Bi2Pd3S2 [I2_13] by r2SCAN => magnitude of e²qQ/h at the S site 0.927 MHz, highest nuclear quadrupole resonance frequency of sulfur 0.464 MHz
Sc6P5Se [C2/m] by r2SCAN => average interband ε₂ between 800 and 2500 nm 3.1
Y5Gd3O12 [P1] by r2SCAN => stiffness coefficient c44 65.4 GPa, stiffness coefficient c55 59.1 GPa, stiffness coefficient c66 58.9 GPa, stiffness coefficient c14 -0.4 GPa, stiffness coefficient c15 -0.3 GPa, stiffness coefficient c16 -0.3 GPa
Y4BiTe2Se [P2/m] by r2SCAN+rVV10 => ΔEf -1.6 eV/atom
Ga5Sc3O12 [Ia-3d] by r2SCAN+SOC => spin-orbit-induced spin splitting in the valence band 0.00 meV, spin-splitting parameter α of the valence band 0.00 eV Å, spin splitting ΔCB 0.00 meV, spin-splitting parameter α of the conduction band 0.00 eV Å
MgPt3S6O24 [R3] by r2SCAN => cohesive energy including spin-orbit coupling 4.25 eV/atom
BaCuSb2 [Cmcm] by r2SCAN+rVV10 => ρλ along the worst axis 217 ×10⁻¹⁶ Ω m²
ZnZrSc [Cmcm] by r2SCAN => EFG Vzz (Sc) -0.62 ×10²¹ V/m², EFG asymmetry parameter η at the Sc site 0.44, magnitude of e²qQ/h at the Sc site 3.29 MHz, highest nuclear quadrupole resonance frequency of scandium 0.692 MHz, EFG Vzz (Zr) -2.91 ×10²¹ V/m², EFG asymmetry parameter η at the Zr site 0.00
KCd4P3 [R-3m] by r2SCAN => basal-plane hole effective mass 0.35 mₑ, effective mass of holes in the c direction 1.9 mₑ
AuSbSe3 [C2/m] by r2SCAN+rVV10 => DOS effective mass md* of the conduction band 0.98 mₑ, effective density of states in the conduction band at 300 K 2.4e+19 cm⁻³, energy distance from the lowest conduction band to the next 0.52 eV, hole effective mass 0.45 mₑ, density-of-states mass md* for holes 2.3 mₑ, effective density of states in the valence band at 300 K 8.6e+19 cm⁻³
OsC3O3I2 [C2/m] by r2SCAN+rVV10 => avg. Bader charge (Os) 0.96 e, avg. Bader charge (C) 1.05 e, avg. Bader charge (O) -1.16 e, avg. Bader charge (I) -0.30 e
Ga2Ru2CaC [P4/mmm] by r2SCAN => n(Ru 4d) per atom summed over filled states 7.2, Ru 4d-band center vs. EF (occupied states) -2.95 eV, n(Ga 4s) per atom summed over filled states 1.2, Ga 4s-band center vs. EF (occupied states) -7.21 eV, n(Ga 4p) per atom summed over filled states 2.3, Ga 4p-band center vs. EF (occupied states) -3.16 eV
Tl2AgFeF6 [R-3] by r2SCAN+U => DOS effective mass md* of the conduction band 46 mₑ, effective density of states in the conduction band at 300 K 7.8e+21 cm⁻³, energy distance to the next-lowest conduction band with the same spin orientation 0.00 eV, hole effective mass 1.9 mₑ, density-of-states mass md* for holes 3.3 mₑ, effective density of states in the valence band at 300 K 1.5e+20 cm⁻³
La2CuGe6 [Amm2] by r2SCAN => Cu–Ge nearest-neighbor distance 2.41 Å, minimum Ge–Ge interatomic distance 2.45 Å, La–Ge nearest-neighbor distance 3.14 Å
Al2Cu4Ca [I4/mmm] by r2SCAN => N_3d(EF) of Ca in states/(eV·Ca atom) 0.39, N_3d(EF) of Cu in states/(eV·Cu atom) 0.076, N_3p(EF) of Al in states/(eV·Al atom) 0.35
FrLaZnSe3 [Cmcm] by r2SCAN+rVV10 => DOS effective mass md* of the conduction band 0.33 mₑ, effective density of states in the conduction band at 300 K 4.8e+18 cm⁻³, energy distance from the lowest conduction band to the next 0.48 eV, hole effective mass 1.2 mₑ, density-of-states mass md* for holes 2.5 mₑ, effective density of states in the valence band at 300 K 9.9e+19 cm⁻³
Mn2BiCl8 [P-1] by HSE06 => theoretical band gap 0.4 eV
NiK3F6 [I4/m] by HSE06 => largest unsigned sphere-projected magnetic moment among nickel sites 0.85 μB
Pt2MnSc [Pmmm] by r2SCAN => size of the spin moment per manganese atom with spin-orbit interaction included 4.16 μB
RhY2Ge3 [Pmm2] by r2SCAN => ⟨V_Bader⟩(Y) 15.8 Å^3, ⟨V_Bader⟩(Rh) 23.6 Å^3, ⟨V_Bader⟩(Ge) 22.6 Å^3
NbMg2AcN4 [Pmn2_1] by r2SCAN shifted to the HSE06 gap => refractive index along the a axis at 589 nm 2.51, n (E ∥ b, λ = 589 nm) 2.45, index of refraction along c at a wavelength of 589 nm 2.46
Zn3Pt2Sc [P6/mmm] by r2SCAN => N(EF) 0.52 per eV per atom
Sn2Au9Sr [R-3m] by r2SCAN => ħω_p 4.17 eV, rms electron group velocity at EF 6.86 ×10⁵ m/s, product of resistivity and mean free path 20.6 ×10⁻¹⁶ Ω m², minimum plasma energy ħω_p 3.98 eV, highest plasma frequency ωp in any direction 4.26 eV, product of resistivity and electron mean free path along the most favourable axis 19.7 ×10⁻¹⁶ Ω m²
Cu2Sc2Sb [P4/mbm] by r2SCAN => theoretical band gap including spin-orbit coupling 0.00 eV